Calculated properties

Crystal, Case, Theory, Remark, Shortest nonbonded distance from adsorbate C to surface Zr [Å], Largest change in C-C bond length on adsorption [Å]
"Ru(EtCp)2 adsorbed on fluorinated monoclinic ZrO2(-111), with 18.0 F per nm²", "coverage 0.75 per nm², intact", r2SCAN+rVV10, "the surface is metastable, as it has a lower form", 3.60, 0.012